First-principles data

Calculations on Mg8SeTe7 (Pmm2) with MACE-MPA-0 (machine-learned potential) yield a lowest optical-branch frequency at the BZ center (negative for an imaginary mode) of 34.69 1/cm. Calculations on Lu3O (R-3c) with MACE-MPA-0 (machine-learned potential) yield a lowest optical-branch frequency at the BZ center (negative for an imaginary mode) of 69.26 1/cm. With SevenNet-0 (machine-learned potential), we obtain for barium copper chloride (Ba2CuCl6) (I4/mmm) a lowest optical-branch frequency at the BZ center (negative for an imaginary mode) of 19.35 1/cm. Calculations on intermetallic WCo2Ni (I-4m2) with SevenNet-l3i5 (machine-learned potential) yield a lowest optical-branch frequency at the BZ center (negative for an imaginary mode) of 131.8 1/cm. With EAM (force field), we obtain for intermetallic FePt3Ni12 (P4/mmm) a lowest optical-branch frequency at the BZ center (negative for an imaginary mode) of 63.65 1/cm. With SevenNet-l3i5 (machine-learned potential), we obtain for tungsten cobalt silicide (WCoSi) (F-43m) a lowest optical-branch frequency at the BZ center (negative for an imaginary mode) of 223.2 1/cm. With r2SCAN meta-GGA, we obtain for lithium tungsten oxide (Li6WO6) (R-3) (lattice parameters set to Li6UO6 values) a lowest optical-branch frequency at the BZ center (negative for an imaginary mode) of 52.43 1/cm, a direction-averaged optical dielectric constant of 3.030, a directionally averaged long-wavelength refractive index of 1.741 and a signed birefringence (n_ε − n_ω) of -0.053. Calculations on intermetallic Rh4Co5 (I4/mmm) with PET-OMat-S (machine-learned potential) yield a lowest optical-branch frequency at the BZ center (negative for an imaginary mode) of 125.1 1/cm. Calculations on intermetallic Hf3Rh (Pm-3n) with DFT (PBEsol) yield a lowest optical-branch frequency at the BZ center (negative for an imaginary mode) of 48.53 1/cm. With PET-MAD-S 1.6+D3(BJ) (machine-learned potential), we obtain for C4H4TlI3N2 (P-1) a lowest optical-branch frequency at the BZ center (negative for an imaginary mode) of 19.29 1/cm. With MACE-MPA-0+D3(BJ) (machine-learned potential), we obtain for B2Al2P3Sb (Cm) a lowest optical-branch frequency at the BZ center (negative for an imaginary mode) of 104.9 1/cm. With SevenNet-0 (machine-learned potential), we obtain for As2O2Te (I4/mmm) (remark: doubtful: it relaxed to a cell whose proportions differ from the given one's by over 8%) a lowest optical-branch frequency at the BZ center (negative for an imaginary mode) of -66.14 1/cm.